[r²SCAN+rVV10] amorphous SiO2 with 4.1 OH per nm², reaction O-H* + SiHCl3 → O-SiCl3* + H2, 1.45 nm² cell (remark: one patch of a glass that a learned potential made; the slab has a lower form): interatomic distance across the newly formed Si–O bond in the relaxed product = 1.62 angstrom, interatomic distance across the newly formed H–O bond in the relaxed product = 0.96 angstrom
[r²SCAN+rVV10] OH-terminated amorphous Al2O3 (7.2 OH nm⁻²), reaction O-H* + SiMe3(NMe2) → O-SiMe3* + HNMe2 (SiMe3(NMe2) = (dimethylamino)trimethylsilane), lateral cell area: 1.11 nm² (remark: one patch of a glass that a learned potential made; the slab has a lower form): interatomic distance across the newly formed Si–O bond in the relaxed product = 1.68 angstrom
[r²SCAN+rVV10] amorphous Si2N2O with 1.7 NH2, 3.4 OH and 3.4 NH per nm², reaction O-H* + SiMe3(NMe2) → O-SiMe3* + HNMe2 (SiMe3(NMe2) = (dimethylamino)trimethylsilane), 1.18 nm² cell (remark: its edge-sharing tetrahedra may be unusually reactive; one patch of a glass that a learned potential made; the slab has a lower form): interatomic distance across the newly formed Si–O bond in the relaxed product = 1.65 angstrom
[r²SCAN+rVV10] mono-H-terminated Si(100)-(2×1) (one H bonded to each dimer atom), etch step (*Si)2(*SiH)SiH + MeOH(g) → (*Si)2(*SiH)Si(OCH3) + H2(g) (MeOH replacing H), lateral cell area of 1.18 nm²: new silicon–oxygen bond length in the product = 1.65 angstrom
[r²SCAN+rVV10] model native oxide of W: a-WO3, 4.1 OH nm⁻², reaction Si(nPr)(OMe)3 → Si(nPr)(OMe)2* + OMe* (Si(nPr)(OMe)3 = trimethoxy(propyl)silane), lateral cell area: 1.46 nm² (remark: one patch of a glass that a learned potential made): interatomic distance across the newly formed Si–O bond in the relaxed product = 1.64 angstrom, interatomic distance across the newly formed O–W bond in the relaxed product = 1.87 angstrom
[r²SCAN+rVV10] GaAs (110) surface, OH:Ga = 1:1 and H:As = 1:1 in the top layer, OH on Ga and H on As, reaction O-H* + SiMe3(NMe2) → O-SiMe3* + HNMe2 (first ligand exchange), 1.35 nm² slab cell: interatomic distance of the newly created Si-O bond in the reaction product = 1.64 angstrom
[r²SCAN+rVV10] OH-terminated amorphous InGaZnO4 (6.9 OH nm⁻²), reaction SiMe3(NMe2) → SiMe3* + NMe2* (SiMe3(NMe2) = (dimethylamino)trimethylsilane), lateral cell area: 1.16 nm² (remark: one patch of a glass that a learned potential made; the slab has a lower form): interatomic distance across the newly formed Si–O bond in the relaxed product = 1.68 angstrom, interatomic distance across the newly formed N–Ga bond in the relaxed product = 1.86 angstrom
[r²SCAN+rVV10] hydroxylated wurtzite ZnO(0001) (5.6 bridging OH nm⁻²), reaction O-H* + SiH(NMe2)3 → O-SiH(NMe2)2* + HNMe2 (first ligand exchange), 1.08 nm² slab cell (remark: the polar slab has an unscreened field): interatomic distance of the newly created Si-O bond in the reaction product = 1.66 angstrom
[r²SCAN+rVV10] hydroxylated ZrO2 (monoclinic) (-111), 4.5 bridging OH/nm^2, reaction O-H* + SiH2(NEt2)2 → O-SiH2(NEt2)* + HNEt2 (first ligand exchange), 1.33 nm² slab cell: interatomic distance of the newly created Si-O bond in the reaction product = 1.63 angstrom
[r²SCAN+rVV10] non-crystalline Si3N4 with 4.3 surface NH2 and 4.3 surface NH per square nanometer, reaction NH2* + phenol → OPh* + NH3, lateral cell area: 1.16 nm² (remark: its edge-sharing tetrahedra may be unusually reactive; one patch of a glass that a learned potential made; the slab has a lower form): interatomic distance across the newly formed Si–O bond in the relaxed product = 1.66 angstrom
[r²SCAN+rVV10] 4H-SiC(0001), with one OH on each top Si atom, reaction O-H* + SiMe3(NMe2) → O-SiMe3* + HNMe2 (first ligand exchange), 0.98 nm² slab cell (remark: on the hexagonally stacked one of this polytype's two terraces): interatomic distance of the newly created Si-O bond in the reaction product = 1.66 angstrom
[r²SCAN+rVV10] OH-terminated amorphous HfO2 (6.7 OH nm⁻²), reaction O-H* + SiMe3(NHSiMe3) → O-SiMe3* + SiMe3(NH2) (SiMe3(NHSiMe3) = hexamethyldisilazane), lateral cell area: 1.19 nm² (remark: one patch of a glass that a learned potential made): interatomic distance across the newly formed Si–O bond in the relaxed product = 1.67 angstrom
[r²SCAN+rVV10] hydrogen-passivated Si0.5Ge0.5(100)-2×1 surface with a single H bonded to every dimer atom, etch step (*Ge)(*GeH)(*Si)SiH + H2O2(g) → (*Ge)(*GeH)SiH(OH) + *Si(OH) (H2O2 breaking the Si-Si back bond), central Si, starting bonds to H/Si/Ge/Ge = 1.49/2.36/2.40/2.45 Å, dissociation of the 2.36 Å bond, 1.22 nm² per cell (remark: one random arrangement of the alloy): length of the new Si-O bond in the product (shorter of two) = 1.68 Å, length of the new Si-O bond in the product (longer of two) = 1.69 Å